When the reaction CH3OH* → CH3* + OH* on Rh(111) precovered with 11.9 F per nm² (1.01 nm² cell) is calculated with harmonic transition-state theory on rev-vdW-DF2 (remark: this method missed its lab check on clean surfaces' barriers), the log10 k_fwd (s⁻¹) at 200 °C is -17.3, the log10 k_fwd (s⁻¹) at 300 °C is -11.9, the log10 k_fwd (s⁻¹) at 400 °C is -8.1, the log10 of the reverse rate constant in s⁻¹ at 300 °C, per site at unit coverages is -2.4 and the common logarithm of the reaction probability per surface collision from the gas phase at 300 °C, layer blocking not included is -17.0.

We ran harmonic transition-state theory on rev-vdW-DF2 on cleavage of MoO2Cl2* into MoOCl2* + O* on a Mo3Si(110) slab terminated by Si and pre-covered by 3.7 N(CH3)2 per nm² (surface cell area 1.35 nm²) (remark: this method missed its lab check on clean surfaces' barriers; the layer rearranges into a higher form than its reference, and a lower one may exist; the search may have missed a lower arrangement of the layer; may be too fast, as any rise to the separated fragments isn't counted) and found that its log10 k_fwd (s⁻¹) at 200 °C is 6.8, its log10 k_fwd (s⁻¹) at 300 °C is 7.9, its log10 k_fwd (s⁻¹) at 400 °C is 8.7 and its common logarithm of the reaction probability per surface collision from the gas phase at 300 °C, layer blocking not included is 0.0.

We ran harmonic transition-state theory on r2SCAN+rVV10//rev-vdW-DF2 on the reaction AlH2(Cp)* → AlH(Cp)* + H* on Al-terminated NiAl(100) (remark: the same calculation in rev-vdW-DF2 missed its lab check on barriers; an adsorbate's ring lies on the surface, and has nearly left its metal) and found that its log10 k_fwd (s⁻¹) at 200 °C is 6.2, its log10 k_fwd (s⁻¹) at 300 °C is 7.5, its log10 k_fwd (s⁻¹) at 400 °C is 8.4 and its log10 of the reverse rate constant in s⁻¹ at 300 °C, per site at unit coverages is 7.0.

We ran harmonic transition-state theory on optB88-vdW//rev-vdW-DF2 on the reaction Cu(P(CH3)3)(acac)* → Cu(acac)* + P(CH3)3* on Al-terminated θ-CuAl2(001) precovered with 1.6 acac per nm² (1.83 nm² cell, acac: acetylacetonate) (remark: the same calculation in rev-vdW-DF2 missed its lab check on clean surfaces' barriers; the surface itself rearranges; an adsorbed state may be short-lived; it may split as it lands; the saddle has no imaginary mode on a rigid slab; may be too fast, as any rise to the separated fragments isn't counted) and found that its log10 k_fwd (s⁻¹) at 200 °C is 5.4, its log10 k_fwd (s⁻¹) at 300 °C is 6.6 and its log10 k_fwd (s⁻¹) at 400 °C is 7.5.

When the reaction MoCp2Cl2* → Mo(cyclo[CCHCHCHCH])CpCl2* + H* on Mo(110) precovered with 24.0 B per nm² (surface cell area 1.75 nm²) is calculated with harmonic transition-state theory on optB88-vdW//rev-vdW-DF2 (remark: the same calculation in rev-vdW-DF2 missed its lab check on clean surfaces' barriers; the barrier may be too high, as the path starts above the reactants' lowest state; the search may have missed a lower arrangement of the layer; may be too fast, as any rise to the separated fragments isn't counted; further bonds break past the saddle), the log10 k_fwd (s⁻¹) at 200 °C is -1.6, the log10 k_fwd (s⁻¹) at 300 °C is 1.0, the log10 k_fwd (s⁻¹) at 400 °C is 2.8 and the log10 of the reactive sticking probability at 300 °C is -0.1.

We ran harmonic transition-state theory on r2SCAN+rVV10//rev-vdW-DF2 on cleavage of iodine from surface-bound SiBrI, with SiBr and I both staying adsorbed, on Mo5Si3(110) terminated by silicon (remark: the same calculation in rev-vdW-DF2 missed its lab check on barriers) and found that its log10 k_fwd (s⁻¹) at 200 °C is 9.0, its log10 k_fwd (s⁻¹) at 300 °C is 9.6, its log10 k_fwd (s⁻¹) at 400 °C is 10.0 and its log10 of the reverse rate constant in s⁻¹ at 300 °C, per site at unit coverages is 3.7.

We ran harmonic transition-state theory on optB88-vdW//rev-vdW-DF2 on the reaction Ti(CH3)Cl3* → TiCl3* + CH3* on Si-terminated C54-TiSi2(111) precovered with 8.8 Si per nm² (1.36 nm² cell) (remark: the same calculation in rev-vdW-DF2 missed its lab check on clean surfaces' barriers; may be too fast, as any rise to the separated fragments isn't counted) and found that its log10 k_fwd (s⁻¹) at 200 °C is 9.0, its log10 k_fwd (s⁻¹) at 300 °C is 9.5, its log10 k_fwd (s⁻¹) at 400 °C is 9.9 and its log10 of the reactive sticking probability at 300 °C is -2.2.

We ran harmonic transition-state theory on r2SCAN+rVV10//rev-vdW-DF2 on the reaction Ru(CH2CHCHCH2)(PhEt)* → Ru(CH2CHCHCH2)* + PhEt* on Ru(10-15) precovered with 11.8 H per nm² (1.69 nm² cell, PhEt: ethylbenzene) (remark: the same calculation in rev-vdW-DF2 missed its lab check on clean surfaces' barriers; an adsorbate's ring lies on the surface, and has nearly left its metal; may be too fast, as any rise to the separated fragments isn't counted) and found that its log10 k_fwd (s⁻¹) at 200 °C is 11.0, its log10 k_fwd (s⁻¹) at 300 °C is 11.4 and its log10 k_fwd (s⁻¹) at 400 °C is 11.7.

We ran harmonic transition-state theory on optB88-vdW//rev-vdW-DF2 on the reaction Ti(HN(CH3)2)CpN* → TiCpN* + HN(CH3)2* on N/Ti-terminated TiN(100) (remark: the same calculation in rev-vdW-DF2 missed its lab check on barriers) and found that its log10 k_fwd (s⁻¹) at 200 °C is 1.8, its log10 k_fwd (s⁻¹) at 300 °C is 3.7 and its log10 k_fwd (s⁻¹) at 400 °C is 5.1.

When the surface dissociation step SiF2I2* + * → SiFI2* + F* on Co/Si-terminated CoSi2(110) is calculated with harmonic transition-state theory on optB88-vdW//rev-vdW-DF2 (remark: the same calculation in rev-vdW-DF2 missed its lab check on barriers; the path may rise further; only an estimate, as no saddle converged), the log10 k_fwd (s⁻¹) at 200 °C is 11.3, the log10 k_fwd (s⁻¹) at 300 °C is 11.4, the log10 k_fwd (s⁻¹) at 400 °C is 11.5, the log10 of the reverse rate constant in s⁻¹ at 300 °C, per site at unit coverages is 4.6 and the log10 of the reactive sticking probability at 300 °C is 0.0.

We ran harmonic transition-state theory on r2SCAN+rVV10//rev-vdW-DF2 on CH3CH(CH3)OH* → CH3C(CH3)OH* + H* on Ir(111) already carrying 7.8 × 10¹⁴ CO/cm² (surface cell area 1.03 nm²) (remark: the same calculation in rev-vdW-DF2 missed its lab check on clean surfaces' barriers; the layer rearranges into a higher form than its reference, and a lower one may exist; the barrier may be too high, as the path starts above the reactants' lowest state; the barrier may be too low, as DFT didn't follow the whole path; may be too fast, as any rise to the separated fragments isn't counted) and found that its log10 k_fwd (s⁻¹) at 200 °C is 6.6, its log10 k_fwd (s⁻¹) at 300 °C is 7.8 and its log10 k_fwd (s⁻¹) at 400 °C is 8.6.

When the reaction Hf(CH3)2(Cp)* → Hf(CH3)2* + (Cp)* on Si-terminated HfSi(210) (axes b < c < a) is calculated with harmonic transition-state theory on rev-vdW-DF2 (remark: this method missed its lab check on barriers; DFT didn't follow the whole path), the log10 k_fwd (s⁻¹) at 200 °C is -0.6, the log10 k_fwd (s⁻¹) at 300 °C is 2.0, the log10 k_fwd (s⁻¹) at 400 °C is 3.8 and the log10 of the reverse rate constant in s⁻¹ at 300 °C, per site at unit coverages is 7.9.

When the reaction Zr(cyclo[C(CH3)CHCCHCH])(CH3O)(MeCp)(CH3)* → Zr(CH3O)(MeCp)(CH3)* + cyclo[C(CH3)CHCCHCH]* on Al-terminated D023-ZrAl3(110) is calculated with harmonic transition-state theory on optB88-vdW//rev-vdW-DF2 (remark: the same calculation in rev-vdW-DF2 missed its lab check on barriers), the log10 k_fwd (s⁻¹) at 200 °C is 8.7, the log10 k_fwd (s⁻¹) at 300 °C is 9.7, the log10 k_fwd (s⁻¹) at 400 °C is 10.4 and the log10 of the reverse rate constant in s⁻¹ at 300 °C, per site at unit coverages is 9.2.

We ran harmonic transition-state theory on rev-vdW-DF2 on the surface dissociation step SiHCl* + * → SiH* + Cl* on Si/Ti-terminated Ti5Si3(0001) (remark: this method missed its lab check on barriers; the program warned about an electronic state; no saddle, and the path may rise further) and found that its log10 k_fwd (s⁻¹) at 200 °C is 11.4, its log10 k_fwd (s⁻¹) at 300 °C is 11.6, its log10 k_fwd (s⁻¹) at 400 °C is 11.8 and its log10 of the reverse rate constant in s⁻¹ at 300 °C, per site at unit coverages is 2.0.

When the reaction Me-amd* → CH3CNCH3* + CH3N* on Al-terminated Ni2Al3(10-11) (Me-amd: N,N'-dimethylacetamidinate) is calculated with harmonic transition-state theory on optB88-vdW//rev-vdW-DF2 (remark: the same calculation in rev-vdW-DF2 missed its lab check on barriers), the log10 k_fwd (s⁻¹) at 200 °C is 7.6, the log10 k_fwd (s⁻¹) at 300 °C is 8.4, the log10 k_fwd (s⁻¹) at 400 °C is 9.0 and the log10 of the reverse rate constant in s⁻¹ at 300 °C, per site at unit coverages is 2.8.

We ran harmonic transition-state theory on RPBE//rev-vdW-DF2 on the cyclo[C(CC)CCHCHCH](a) → CCHCHCHCCC(a) step on a RuAl(110) slab with mixed Al–Ru termination and found that its log10 k_fwd (s⁻¹) at 200 °C is 3.4, its log10 k_fwd (s⁻¹) at 300 °C is 5.3, its log10 k_fwd (s⁻¹) at 400 °C is 6.6 and its base-10 logarithm of the reverse reaction rate constant in s⁻¹ at 300 °C is 3.2.